Relaxed structures from a DFT study of these cases:
- an N dangling bond (backed by three Ga) with added OH near the interface of Si3N4 on the polar faces of GaN
- an N dangling bond (backed by three Ga) near the interface of Si3N4 on the polar faces of GaN

They can include metastable forms and reference structures, such as a clean host or a free molecule. Learned potentials proposed many of the starting structures, and made any amorphous part.

A periodic cell (Ga75H21N146OSi50, charge +1, net moment 1 μB), relaxed in r2SCAN:
293
Lattice="11.4786 0 0 -0.4415 11.4701 0 -0.2932 -0.2245 23.9293" pbc="T T T"
N 10.159 1.233 0.422
N 0.048 6.621 0.537
N 9.191 4.406 0.689
N 1.683 0.422 0.828
N 6.992 1.964 0.785
N 3.839 2.706 0.84
N 0.771 3.562 0.837
N 6.13 4.97 0.767
N 8.213 7.336 0.848
N 2.16 8.852 0.83
N 10.532 9.632 0.75
N 4.305 11.082 0.777
N 3.053 5.769 0.858
N 5.243 8.077 0.898
N 7.417 10.386 0.966
Ga 8.738 2.489 1.253
Ga 10.127 7.827 1.268
Ga 9.229 10.971 1.297
Ga 6.531 0.271 1.442
Ga 0.405 1.673 1.354
Ga 5.684 3.152 1.425
Ga 10.961 4.866 1.425
Ga 4.738 6.252 1.428
Ga 1.788 7.026 1.378
Ga 0.835 10.176 1.387
Ga 3.365 0.894 1.458
Ga 2.586 4.08 1.473
Ga 7.838 5.506 1.489
Ga 3.894 9.342 1.508
Ga 6.955 8.639 1.589
N 10.069 7.832 3.238
N 0.35 1.736 3.328
N 8.79 2.5 3.263
N 10.962 4.825 3.338
N 9.207 10.935 3.272
N 6.528 0.191 3.389
N 3.466 0.941 3.402
N 5.648 3.253 3.373
N 2.566 3.998 3.409
N 7.867 5.543 3.387
N 4.807 6.313 3.386
N 1.683 7.086 3.352
N 3.898 9.362 3.418
N 0.801 10.115 3.353
N 6.989 8.612 3.47
Ga 1.671 0.443 3.991
Ga 10.088 1.231 3.987
Ga 7.008 1.99 3.967
Ga 3.892 2.726 4.037
Ga 0.799 3.502 4.002
Ga 9.211 4.257 3.991
Ga 6.087 5.023 4.033
Ga 3.012 5.801 3.995
Ga -0.071 6.601 3.999
Ga 8.339 7.331 4.02
Ga 2.108 8.859 4.029
Ga 10.512 9.635 3.951
Ga 7.451 10.432 4.013
Ga 5.211 8.078 4.071
Ga 4.338 11.156 4.061
N 10.087 1.218 5.947
N 7.002 1.983 5.93
N 9.208 4.27 5.933
N -0.079 6.584 5.945
N 10.517 9.639 5.913
N 1.679 0.453 5.958
N 3.895 2.739 5.98
N 0.802 3.507 5.952
N 6.107 5.029 5.965
N 3.013 5.802 5.951
N 8.336 7.341 5.951
N 5.218 8.092 5.995
N 2.121 8.873 5.97
N 7.447 10.412 5.956
N 4.337 11.157 5.999
Ga 6.553 0.206 6.606
Ga 3.438 0.961 6.627
Ga 0.373 1.728 6.627
Ga 8.758 2.487 6.59
Ga 5.667 3.238 6.6
Ga 2.569 4.019 6.607
Ga 10.974 4.788 6.591
Ga 7.878 5.549 6.569
Ga 4.775 6.296 6.61
Ga 1.7 7.083 6.594
Ga 10.095 7.875 6.602
Ga 6.997 8.622 6.581
Ga 3.885 9.37 6.619
Ga 0.796 10.147 6.619
Ga 9.212 10.906 6.608
N 8.755 2.495 8.538
N 5.662 3.235 8.546
N 10.988 4.791 8.54
N 7.875 5.564 8.501
N 1.71 7.087 8.534
N 10.104 7.903 8.548
N 6.993 8.625 8.52
N 6.543 0.192 8.562
N 3.44 0.965 8.579
N 0.384 1.727 8.596
N 2.572 4.017 8.561
N 4.783 6.287 8.551
N 3.886 9.355 8.554
N 0.809 10.147 8.589
N 9.211 10.907 8.566
Ga 9.201 4.3 9.131
Ga -0.06 6.6 9.143
Ga 8.33 7.353 9.126
Ga 5.23 8.082 9.146
Ga 10.082 1.226 9.198
Ga 6.99 1.977 9.194
Ga 3.892 2.749 9.222
Ga 0.827 3.514 9.245
Ga 6.124 5.016 9.162
Ga 3.006 5.8 9.204
Ga 2.127 8.857 9.225
Ga 7.441 10.395 9.19
Ga 4.313 11.14 9.18
Ga 1.701 0.441 9.287
Ga 10.541 9.678 9.287
N 8.343 7.377 11.04
N 10.062 1.243 11.137
N 9.195 4.34 11.055
N 6.139 4.985 11.111
N 3.001 5.803 11.148
N -0.063 6.635 11.062
N 5.245 8.048 11.08
N 4.274 11.094 11.115
N 6.991 1.96 11.16
N 3.892 2.758 11.176
N 0.824 3.529 11.241
N 2.142 8.832 11.182
N 7.429 10.393 11.156
N 1.716 0.429 11.271
N 10.552 9.742 11.318
Ga 6.476 0.152 11.715
Ga 8.772 2.565 11.702
Ga 10.957 4.868 11.658
Ga 7.868 5.623 11.72
Ga 4.794 6.252 11.707
Ga 10.09 7.898 11.738
Ga 6.998 8.588 11.708
Ga 5.666 3.218 11.776
Ga 1.672 7.051 11.822
Ga 3.929 9.282 11.752
Ga 3.49 0.965 11.865
Ga 0.348 1.713 11.857
Ga 2.6 4.053 11.927
Ga 9.126 11 11.868
Ga 0.926 10.104 12.011
H 3.787 1.124 13.45
H 0.203 1.527 13.395
N 6.103 -0.02 13.547
N 8.945 2.95 13.555
N 10.792 5.201 13.594
N 8.08 5.776 13.637
N 5.012 6.101 13.603
N 9.997 7.822 13.637
N 6.986 8.284 13.6
N 1.401 7.124 13.749
N 4.059 8.678 13.748
N 2.948 4.274 13.803
N 9.027 -0.009 13.935
N 5.578 3.131 13.865
H -0.015 4.537 14.008
N 1.567 9.813 13.964
H 6.55 3.379 14.088
Si 9.147 4.572 14.086
H 4.264 9.618 14.124
Si 8.402 7.417 14.154
Si 5.497 7.608 14.196
Si -0.219 6.837 14.273
Si 4.557 4.646 14.354
H 0.443 2.663 14.46
Si 2.384 8.335 14.484
H 9.325 10.962 14.481
Si 5.591 1.319 14.562
Si 6.962 11.165 14.617
Si 8.831 1.711 14.713
N 0.549 3.398 15.165
N 7.25 1.365 15.275
Si 2.174 3.905 15.271
Si 0.892 10.595 15.256
N 1.516 0.803 15.507
N 10.668 10.64 15.688
N 9.198 4.328 15.756
N 4.653 0.451 15.901
N 10.09 1.836 15.919
N 3.366 2.735 15.853
N 5.697 7.641 15.911
N 8.472 7.848 15.868
N 6.596 10.166 15.933
N -0.389 6.789 16.03
N 4.713 4.83 16.087
Si 10.609 3.461 16.181
N 2.807 8.042 16.177
Si -0.107 0.804 16.28
Si 3.019 1.171 16.276
H 9.03 5.118 16.363
N 1.956 5.253 16.408
Si 7.042 8.578 16.443
Si 9.805 7.582 16.913
Si 4.379 7.925 16.902
N 1.291 10.03 16.904
Si 5.272 10.86 16.908
H 6.424 2.053 17.049
Si 4.543 3.337 16.975
Si 3.456 5.391 17.203
Si 0.505 5.755 17.161
Si -0.361 10.197 17.306
N 4.258 9.574 17.537
N 11.07 4.216 17.622
Si 2.518 9.17 17.601
N 5.705 2.357 17.713
N 2.596 1.342 17.928
H 6.795 6.09 17.942
N -0.149 0.316 18.011
N 10.305 8.918 17.958
N 9.397 6.452 18.129
N 4.075 6.695 18.106
N 6.866 0.12 18.163
N 3.511 3.999 18.203
N 7.107 8.758 18.164
H 2.045 0.604 18.338
H 8.775 2.144 18.606
N 0.613 6.754 18.601
Si 2.677 2.725 18.926
Si 7.94 6.015 18.863
Si 7.389 10.363 18.857
Si 5.925 1.274 19.136
N 9.644 2.213 19.133
Si 10.076 3.894 19.064
N 2.127 8.851 19.343
Si 10.37 0.694 19.425
N 8.371 4.443 19.375
Si 10.582 6.519 19.399
N 8.986 10.672 19.535
Si 6.523 8.14 19.733
Si 10.127 9.297 19.657
Si 4.29 6.275 19.82
N 4.987 -0.068 19.949
Si 1.627 7.268 19.942
N 1.309 3.021 19.964
N 3.817 2.298 20.116
N 10.951 4.978 20.088
N 5.445 4.907 20.185
N 2.585 5.858 20.271
N 7.509 6.893 20.337
N 4.914 7.931 20.279
N 6.65 9.783 20.306
N 6.402 2.469 20.366
Si 7.128 4.021 20.449
N 9.907 7.779 20.358
N 2.156 0.313 20.516
Si 1.15 4.649 20.609
N -0.013 9.889 20.612
Si 1.731 10.06 20.588
Si 4.898 3.368 20.742
Si 3.787 0.743 20.791
Si 4.778 9.738 20.786
N 10.996 0.946 21.14
Si 1.143 1.595 21.054
H -0.371 10.702 21.128
Si 8.729 7.352 21.539
H 0.194 8.232 21.534
N 0.739 7.371 21.567
N 3.16 9.866 21.685
Si 7.235 10.295 21.854
N 8.327 0.435 22.099
N 7.382 4.288 22.189
N 8.433 9.01 22.185
N 0.826 4.825 22.323
H 7.538 1.006 22.427
N 4.521 3.615 22.41
N 9.615 6.022 22.365
N 5.557 10.17 22.394
N 4.092 0.933 22.47
Si 9.821 1.307 22.492
N 1.688 2.291 22.54
N 10.148 3.061 22.523
H 5.471 6.063 22.574
Si -0.105 6.229 22.648
Si 8.994 4.405 22.847
Si 0.41 3.358 23.046
Si 5.796 4.651 22.956
Si 4.052 10.827 22.961
Si 3.429 2.39 23.05
H 6.595 6.803 23.253
O 7.485 7.218 23.364
H 1.929 8.623 23.737
H 10.204 9.441 23.658
H 4.941 7.945 23.81
H 6.894 10.054 23.915

A periodic cell (Ga75H21N146OSi50, charge +2), relaxed in r2SCAN:
293
Lattice="11.4786 0 0 -0.4415 11.4701 0 -0.2932 -0.2245 23.9293" pbc="T T T"
H 7.164 10.261 0.017
N 10.147 1.232 0.43
N 0.037 6.624 0.532
N 9.17 4.414 0.687
N 6.979 1.96 0.801
N 3.829 2.709 0.839
N 0.752 3.566 0.835
N 6.118 4.98 0.772
N 2.147 8.859 0.827
N 10.518 9.634 0.756
N 4.292 11.088 0.778
N 1.669 0.438 0.889
N 3.042 5.772 0.924
N 5.229 8.085 0.937
N 8.221 7.324 0.98
N 7.392 10.376 0.996
Ga 8.726 2.497 1.252
Ga 10.098 7.826 1.282
Ga 9.204 10.963 1.303
Ga 0.366 1.692 1.369
Ga 5.68 3.172 1.414
Ga 10.936 4.874 1.424
Ga 4.763 6.265 1.433
Ga 1.756 7.044 1.385
Ga 0.811 10.164 1.384
Ga 6.522 0.265 1.457
Ga 3.381 0.901 1.464
Ga 2.564 4.057 1.478
Ga 7.823 5.513 1.523
Ga 3.888 9.343 1.506
Ga 6.947 8.62 1.636
N 0.339 1.738 3.335
N 8.781 2.499 3.266
N 10.95 4.825 3.339
N 10.067 7.835 3.263
N 0.79 10.12 3.35
N 9.195 10.933 3.282
N 6.516 0.194 3.403
N 3.454 0.942 3.406
N 5.636 3.254 3.372
N 2.554 4 3.411
N 7.853 5.527 3.427
N 4.792 6.31 3.397
N 1.672 7.087 3.354
N 3.884 9.365 3.421
N 6.973 8.617 3.521
Ga 1.661 0.445 3.995
Ga 10.071 1.227 3.991
Ga 6.997 1.993 3.968
Ga 3.887 2.728 4.036
Ga 0.784 3.506 4.005
Ga 9.2 4.252 4.003
Ga 6.076 5.018 4.046
Ga 3.002 5.803 4
Ga -0.085 6.601 4.006
Ga 8.329 7.325 4.03
Ga 2.1 8.864 4.029
Ga 10.499 9.634 3.957
Ga 7.439 10.433 4.028
Ga 5.196 8.081 4.082
Ga 4.329 11.154 4.066
N 6.994 1.984 5.935
N 9.204 4.266 5.946
N 10.512 9.639 5.92
N 1.672 0.452 5.96
N 10.08 1.218 5.951
N 3.886 2.737 5.982
N 0.796 3.505 5.955
N 6.094 5.027 5.979
N 3.004 5.8 5.956
N -0.084 6.58 5.953
N 8.33 7.338 5.965
N 5.205 8.09 6.008
N 2.111 8.873 5.971
N 7.44 10.415 5.971
N 4.328 11.157 6.005
Ga 6.546 0.207 6.608
Ga 3.429 0.96 6.627
Ga 0.365 1.726 6.626
Ga 8.751 2.484 6.593
Ga 5.659 3.236 6.602
Ga 2.562 4.018 6.607
Ga 10.968 4.787 6.594
Ga 7.871 5.546 6.569
Ga 4.765 6.295 6.615
Ga 1.692 7.082 6.595
Ga 10.088 7.874 6.602
Ga 6.989 8.621 6.579
Ga 3.876 9.369 6.62
Ga 0.788 10.146 6.62
Ga 9.206 10.906 6.61
N 8.751 2.491 8.543
N 10.985 4.788 8.545
N 7.871 5.561 8.506
N 1.707 7.084 8.537
N 6.987 8.623 8.522
N 6.537 0.191 8.566
N 3.434 0.964 8.582
N 0.38 1.725 8.599
N 5.657 3.231 8.553
N 2.568 4.015 8.565
N 4.777 6.285 8.559
N 10.101 7.901 8.551
N 3.881 9.355 8.557
N 0.806 10.147 8.592
N 9.209 10.906 8.569
Ga 9.197 4.296 9.127
Ga -0.064 6.598 9.138
Ga 8.326 7.351 9.119
Ga 5.226 8.081 9.14
Ga 10.079 1.223 9.197
Ga 6.987 1.974 9.19
Ga 3.888 2.746 9.218
Ga 0.823 3.51 9.242
Ga 6.121 5.014 9.157
Ga 3.002 5.797 9.2
Ga 2.123 8.856 9.219
Ga 7.437 10.393 9.182
Ga 4.309 11.139 9.176
Ga 1.697 0.44 9.285
Ga 10.537 9.676 9.28
N 8.342 7.374 11.037
N 10.063 1.241 11.139
N 9.195 4.337 11.054
N 6.139 4.982 11.113
N -0.063 6.632 11.06
N 5.243 8.044 11.08
N 4.273 11.091 11.115
N 6.991 1.955 11.161
N 3.893 2.753 11.181
N 0.826 3.525 11.246
N 3.003 5.797 11.155
N 2.141 8.828 11.18
N 7.43 10.389 11.152
N 1.716 0.428 11.277
N 10.551 9.739 11.316
Ga 10.955 4.865 11.648
Ga 6.478 0.146 11.703
Ga 8.772 2.561 11.697
Ga 7.871 5.62 11.708
Ga 4.799 6.25 11.697
Ga 10.088 7.895 11.724
Ga 6.998 8.586 11.697
Ga 3.928 9.279 11.741
Ga 5.671 3.214 11.763
Ga 1.671 7.049 11.808
Ga 3.492 0.957 11.863
Ga 0.346 1.71 11.858
Ga 2.602 4.045 11.907
Ga 9.127 10.997 11.859
Ga 0.921 10.1 11.996
H 0.203 1.536 13.4
N 6.112 -0.029 13.538
H 3.811 1.128 13.452
N 8.939 2.949 13.552
N 10.788 5.197 13.585
N 8.077 5.777 13.634
N 5.016 6.096 13.604
N 9.999 7.81 13.627
N 6.985 8.284 13.594
N 1.412 7.104 13.745
N 4.059 8.67 13.745
N 2.974 4.269 13.817
N 9.035 -0.014 13.928
N 5.589 3.126 13.873
H -0.023 4.529 13.996
N 1.561 9.791 13.958
H 6.568 3.364 14.08
Si 9.146 4.568 14.083
Si 8.401 7.42 14.149
H 4.264 9.612 14.118
Si 5.499 7.614 14.194
Si -0.219 6.826 14.265
Si 4.599 4.638 14.365
Si 5.607 1.31 14.545
H 0.453 2.671 14.451
Si 2.391 8.325 14.477
H 9.335 10.958 14.472
Si 6.972 11.156 14.607
Si 8.839 1.703 14.702
N 0.551 3.407 15.158
Si 0.895 10.586 15.246
N 7.257 1.356 15.266
Si 2.161 3.926 15.288
N 1.528 0.797 15.491
N 10.673 10.641 15.675
N 9.201 4.331 15.754
N 4.66 0.467 15.891
N 10.098 1.836 15.906
N 3.345 2.758 15.862
N 5.701 7.638 15.907
N 8.477 7.853 15.858
N 6.594 10.163 15.923
N -0.378 6.787 16.017
N 4.735 4.826 16.094
Si 10.607 3.46 16.178
N 2.815 8.032 16.173
Si -0.102 0.803 16.27
Si 3.025 1.167 16.257
H 9.039 5.124 16.36
N 1.969 5.266 16.411
Si 7.046 8.579 16.44
Si 9.814 7.583 16.899
Si 4.389 7.923 16.904
N 1.294 10.024 16.891
Si 5.284 10.869 16.905
Si 4.561 3.34 16.98
H 6.439 2.051 17.059
Si 3.47 5.397 17.21
Si 0.505 5.756 17.156
Si -0.357 10.198 17.295
N 4.248 9.582 17.512
N 11.083 4.211 17.616
Si 2.513 9.165 17.602
N 5.701 2.34 17.709
N 2.6 1.345 17.911
H 6.823 6.053 17.87
N 10.314 8.914 17.94
N -0.13 0.319 17.999
N 9.416 6.437 18.1
N 4.084 6.697 18.107
N 6.857 0.117 18.162
N 3.512 3.991 18.192
N 7.098 8.761 18.152
H 1.988 0.63 18.281
N 0.627 6.747 18.59
H 8.75 2.144 18.655
Si 7.949 5.996 18.816
Si 2.689 2.713 18.934
Si 7.384 10.361 18.865
N 9.654 2.207 19.116
Si 10.077 3.884 19.057
Si 5.914 1.262 19.151
N 2.125 8.846 19.334
Si 10.372 0.687 19.414
N 8.38 4.432 19.357
Si 10.593 6.512 19.376
N 8.99 10.674 19.496
Si 10.126 9.303 19.639
Si 6.527 8.133 19.724
Si 4.303 6.275 19.831
N 4.989 -0.082 19.949
Si 1.631 7.264 19.943
N 1.332 3.019 19.974
N 3.854 2.278 20.091
N 10.971 4.974 20.074
N 5.444 4.891 20.152
N 2.591 5.853 20.268
N 7.529 6.879 20.272
N 9.933 7.773 20.318
N 4.919 7.923 20.273
N 6.652 9.768 20.307
N 6.419 2.469 20.355
Si 7.134 4.033 20.445
N 2.154 0.315 20.498
Si 1.167 4.648 20.615
N -0.014 9.888 20.599
Si 1.732 10.06 20.581
Si 3.788 0.726 20.792
Si 4.911 3.358 20.758
Si 4.797 9.73 20.804
N 10.994 0.941 21.133
Si 1.137 1.585 21.055
H -0.376 10.696 21.122
Si 8.744 7.372 21.478
H 0.195 8.231 21.525
N 0.733 7.364 21.557
N 3.153 9.87 21.675
Si 7.279 10.175 21.883
N 8.349 0.355 22.113
N 7.36 4.31 22.173
N 0.816 4.82 22.325
N 9.599 6.028 22.342
N 8.294 8.85 22.26
H 7.547 0.901 22.449
N 4.524 3.613 22.411
N 5.554 10.156 22.4
N 4.081 0.928 22.469
Si 9.804 1.288 22.492
N 1.673 2.277 22.549
N 10.125 3.056 22.518
H 5.338 6.078 22.523
Si -0.128 6.229 22.646
Si 8.962 4.422 22.844
Si 5.778 4.744 22.947
Si 3.437 2.394 23.048
Si 0.381 3.348 23.043
Si 4.063 10.82 22.96
H 7.612 7.974 23.127
O 7.309 7.042 23.584
H 1.919 8.626 23.735
H 10.162 9.419 23.663
H 5.032 7.895 23.851

A periodic cell (Ga75H21N146OSi50, charge +2), relaxed in r2SCAN:
293
Lattice="11.4786 0 0 -0.4415 11.4701 0 -0.2932 -0.2245 23.9293" pbc="T T T"
N 10.165 1.23 0.422
N 0.079 6.614 0.532
N 9.19 4.394 0.691
N 6.138 4.98 0.749
N 8.285 7.336 0.696
N 6.992 1.96 0.783
N 3.844 2.707 0.834
N 0.773 3.558 0.838
N 2.175 8.854 0.831
N 10.566 9.644 0.751
N 4.304 11.089 0.779
N 1.691 0.427 0.867
N 3.063 5.766 0.899
N 5.259 8.07 0.86
N 7.425 10.397 0.956
Ga 10.149 7.815 1.244
Ga 8.73 2.496 1.258
Ga 9.239 10.986 1.307
Ga 6.535 0.271 1.449
Ga 0.397 1.679 1.363
Ga 5.699 3.171 1.405
Ga 10.956 4.861 1.423
Ga 7.85 5.558 1.441
Ga 4.778 6.257 1.406
Ga 1.793 7.036 1.385
Ga 0.863 10.171 1.423
Ga 3.388 0.902 1.468
Ga 2.586 4.061 1.478
Ga 7.003 8.593 1.483
Ga 3.929 9.331 1.488
N 10.085 7.833 3.217
N 0.356 1.733 3.332
N 8.795 2.495 3.263
N 10.968 4.822 3.334
N 9.22 10.931 3.269
N 6.534 0.187 3.39
N 3.472 0.941 3.407
N 5.655 3.252 3.361
N 2.571 3.996 3.409
N 7.874 5.546 3.357
N 4.811 6.307 3.37
N 1.693 7.084 3.35
N 7.01 8.597 3.395
N 3.914 9.356 3.402
N 0.819 10.116 3.37
Ga 10.521 9.629 3.948
Ga 1.68 0.447 4.003
Ga 10.089 1.228 3.99
Ga 7.012 1.987 3.962
Ga 3.906 2.728 4.034
Ga 0.801 3.502 4.004
Ga 9.208 4.26 3.975
Ga 6.102 5.021 4.013
Ga 3.025 5.8 3.993
Ga -0.066 6.599 3.992
Ga 8.348 7.328 3.992
Ga 5.239 8.076 4.038
Ga 2.131 8.854 4.029
Ga 7.455 10.409 3.983
Ga 4.346 11.147 4.056
N 10.09 1.214 5.947
N 7.004 1.978 5.927
N 9.21 4.267 5.923
N 3.018 5.798 5.948
N -0.074 6.58 5.939
N 8.342 7.337 5.931
N 10.524 9.633 5.909
N 7.451 10.4 5.934
N 1.684 0.45 5.964
N 3.899 2.735 5.979
N 0.806 3.503 5.953
N 6.112 5.026 5.952
N 5.229 8.087 5.971
N 2.129 8.867 5.969
N 4.34 11.151 5.995
Ga 6.56 0.197 6.591
Ga 3.444 0.956 6.624
Ga 0.374 1.724 6.627
Ga 8.76 2.485 6.583
Ga 5.672 3.236 6.592
Ga 2.573 4.016 6.604
Ga 10.973 4.785 6.584
Ga 7.882 5.548 6.556
Ga 4.783 6.294 6.597
Ga 1.703 7.077 6.591
Ga 10.097 7.869 6.593
Ga 7.004 8.615 6.568
Ga 3.896 9.36 6.608
Ga 0.802 10.14 6.615
Ga 9.212 10.899 6.596
N 8.755 2.489 8.535
N 5.662 3.23 8.544
N 10.985 4.785 8.537
N 7.875 5.559 8.494
N 4.782 6.282 8.545
N 1.708 7.079 8.534
N 10.102 7.896 8.543
N 6.993 8.616 8.511
N 3.887 9.346 8.548
N 6.545 0.184 8.554
N 3.441 0.959 8.579
N 0.384 1.721 8.599
N 2.571 4.011 8.562
N 0.81 10.141 8.589
N 9.211 10.9 8.559
Ga 9.199 4.293 9.125
Ga -0.063 6.594 9.14
Ga 8.329 7.346 9.12
Ga 5.232 8.075 9.138
Ga 10.08 1.218 9.192
Ga 6.99 1.969 9.183
Ga 3.892 2.743 9.214
Ga 0.823 3.509 9.239
Ga 6.125 5.011 9.152
Ga 3.006 5.794 9.197
Ga 2.127 8.85 9.219
Ga 7.441 10.386 9.179
Ga 4.315 11.132 9.168
Ga 1.701 0.435 9.283
Ga 10.539 9.67 9.278
N 8.338 7.369 11.039
N 10.059 1.234 11.136
N 9.189 4.332 11.054
N 6.135 4.979 11.109
N -0.071 6.628 11.065
N 5.241 8.039 11.08
N 7.427 10.381 11.149
N 4.271 11.083 11.108
N 6.986 1.949 11.157
N 3.888 2.751 11.18
N 0.817 3.523 11.244
N 2.996 5.794 11.154
N 2.136 8.822 11.185
N 1.715 0.422 11.278
N 10.547 9.732 11.317
Ga 6.475 0.139 11.702
Ga 8.768 2.554 11.698
Ga 10.947 4.861 11.658
Ga 7.865 5.616 11.714
Ga 4.792 6.245 11.698
Ga 10.081 7.89 11.738
Ga 6.994 8.579 11.706
Ga 3.924 9.273 11.744
Ga 5.667 3.212 11.764
Ga 1.661 7.042 11.818
Ga 3.492 0.953 11.853
Ga 0.342 1.706 11.857
Ga 2.591 4.041 11.909
Ga 9.122 10.99 11.859
Ga 0.915 10.095 12.003
H 3.829 1.125 13.449
H 0.2 1.533 13.398
N 6.096 -0.051 13.535
N 8.928 2.938 13.557
N 10.769 5.192 13.6
N 8.061 5.768 13.64
N 4.996 6.09 13.605
N 9.98 7.81 13.645
N 6.971 8.274 13.606
N 2.939 4.264 13.823
N 1.388 7.096 13.759
N 4.04 8.663 13.752
N 9.017 -0.024 13.936
N 5.563 3.121 13.873
H -0.042 4.523 14.01
N 1.531 9.782 13.977
H 6.538 3.361 14.095
Si 9.126 4.558 14.089
H 4.245 9.604 14.123
Si 8.385 7.408 14.167
Si 5.481 7.604 14.201
Si -0.244 6.822 14.288
Si 4.565 4.633 14.364
Si 5.573 1.291 14.534
H 0.422 2.657 14.471
Si 2.37 8.318 14.489
H 9.312 10.945 14.482
Si 6.951 11.143 14.611
Si 8.814 1.693 14.709
N 0.519 3.394 15.178
N 7.228 1.344 15.263
Si 2.128 3.923 15.297
Si 0.852 10.56 15.272
N 1.487 0.773 15.506
N 10.632 10.613 15.718
N 9.169 4.316 15.761
N 4.627 0.45 15.883
N 10.067 1.821 15.926
N 3.31 2.747 15.866
N 5.681 7.626 15.917
N 8.454 7.832 15.888
N 6.574 10.151 15.932
N -0.418 6.782 16.05
N 4.697 4.821 16.093
Si 10.575 3.448 16.194
N 2.79 8.024 16.182
Si -0.137 0.782 16.293
Si 2.993 1.153 16.255
H 8.985 5.104 16.366
N 1.927 5.258 16.432
Si 7.023 8.566 16.456
Si 9.78 7.573 16.95
Si 4.364 7.916 16.906
N 1.255 10 16.916
Si 5.25 10.856 16.9
H 6.405 2.036 17.043
Si 4.532 3.331 16.975
Si 3.437 5.389 17.214
Si 0.463 5.75 17.185
Si -0.391 10.18 17.342
N 4.231 9.57 17.523
N 11.041 4.212 17.631
Si 2.496 9.158 17.607
N 5.677 2.336 17.7
N 2.581 1.326 17.913
N -0.155 0.311 18.026
H 6.775 6.106 18.009
N 10.275 8.901 18.011
N 4.06 6.689 18.112
N 6.826 0.108 18.159
N 3.49 3.981 18.195
N 9.38 6.46 18.188
N 7.085 8.753 18.175
H 1.983 0.606 18.294
H 8.742 2.14 18.642
N 0.571 6.742 18.627
Si 2.665 2.698 18.926
Si 7.926 6.016 18.921
Si 7.362 10.365 18.862
Si 5.877 1.256 19.136
N 9.629 2.207 19.137
Si 10.059 3.885 19.076
N 2.107 8.838 19.345
Si 10.349 0.687 19.432
N 8.364 4.437 19.394
Si 10.553 6.516 19.478
N 8.955 10.683 19.517
Si 10.049 9.282 19.712
Si 4.291 6.266 19.829
Si 6.508 8.152 19.751
N 4.952 -0.1 19.939
Si 1.615 7.251 19.926
N 1.312 3.001 19.97
N 3.833 2.267 20.084
N 10.957 4.953 20.104
N 5.442 4.885 20.15
N 2.579 5.848 20.266
N 4.9 7.927 20.279
N 6.644 9.784 20.322
N 6.391 2.439 20.353
N 7.505 6.925 20.388
N 2.127 0.292 20.499
Si 7.134 3.974 20.461
N 9.802 7.755 20.456
Si 1.161 4.629 20.616
N -0.051 9.852 20.64
Si 1.706 10.039 20.594
Si 4.892 3.352 20.746
Si 3.761 0.719 20.784
Si 4.758 9.733 20.803
N 10.979 0.924 21.142
Si 1.123 1.572 21.059
H -0.411 10.653 21.179
N 0.677 7.336 21.52
H 0.161 8.215 21.524
N 3.125 9.852 21.695
Si 8.569 7.312 21.796
Si 7.213 10.331 21.862
N 8.296 0.476 22.101
N 7.377 4.253 22.176
N 8.386 9.099 22.243
N 0.856 4.806 22.33
H 7.515 1.063 22.421
N 4.521 3.606 22.402
N 9.652 5.964 22.373
N 5.525 10.201 22.386
N 4.059 0.925 22.458
Si 9.805 1.305 22.497
N 1.675 2.263 22.544
N 10.153 3.048 22.523
H 5.356 6.057 22.502
Si -0.106 6.191 22.655
Si 8.986 4.383 22.853
Si 5.79 4.725 22.93
Si 3.432 2.393 23.044
Si 0.405 3.34 23.048
Si 4.032 10.83 22.967
O 7.494 6.945 23.234
H 8.581 9.134 23.235
H 1.936 8.638 23.739
H 10.381 9.505 23.669
H 5.004 7.866 23.769
H 6.873 10.115 23.909
